First-principles data

MACE-MPA-0 (machine-learned potential) predicts that Cd3Y4Fe2 in P2/m has a lowest optical phonon frequency at Γ (imaginary shown as negative) of 58.24 cm-1. PBEsol predicts that Ta5VCoSb in Pmm2 has a lowest optical phonon frequency at Γ (imaginary shown as negative) of 61.19 cm-1. SevenNet-l3i5 (machine-learned potential) predicts that Al3Ga2N6Na3 in P-6, hexagonal has a lowest optical phonon frequency at Γ (imaginary shown as negative) of -297.4 cm-1. SevenNet-l3i5 (machine-learned potential) gives CoPdRhY4 in P2/m, monoclinic a lowest optical phonon frequency at Γ (imaginary shown as negative) of 48.59 cm-1. PBEsol predicts that CdMgS2 in P3m1, trigonal has a lowest optical phonon frequency at Γ (imaginary shown as negative) of 59.64 cm-1. PET-OMat-S (machine-learned potential) gives Al3CoGe2Sc3 in P-62m, hexagonal a lowest optical phonon frequency at Γ (imaginary shown as negative) of 160.5 cm-1. r²SCAN+D3(BJ) predicts that C16H6S6 in C2/c (at 6 GPa) has a lowest optical phonon frequency at Γ (imaginary shown as negative) of 44.56 cm-1. PET-OMat-S (machine-learned potential) gives B6NSb5 in Pmm2, orthorhombic a lowest optical phonon frequency at Γ (imaginary shown as negative) of -468.8 cm-1.